Calculated properties

Task: estimate the DFT-PBE result for ordered Sn0.125Si0.875 in R3m, #160 (+2% biaxial (0001) strain at constant perpendicular cell length).
Answer: energy relative to the unstrained cell 9.970 meV/atom and mean in-plane stress, positive in tension 3.523 GPa

Task: estimate the MACE-MPA-0 (machine-learned potential) result for γ-titanium monohydride in P4_2/mmc, #131 ((001) biaxial strain, ε = -1.2%).
Answer: energy relative to the unstrained cell 1.005 meV/atom and mean in-plane stress, positive in tension -1.401 GPa

Task: estimate the PET-OMAD-S+D3(BJ) (machine-learned potential) result for Ga2Al3Sb5 in Imm2 (-2.25% biaxial strain in the (100) plane).
Answer: energy relative to the unstrained cell 9.610 meV/atom and mean in-plane stress, positive in tension -2.433 GPa

Q: What does EAM (force field) give for FeCoPdNi in Pmmm (+3% biaxial strain in the (100) plane, other dimensions held)?
A: The energy relative to the unstrained cell is 21.45 meV/atom and the mean in-plane stress, positive in tension is 8.805 GPa.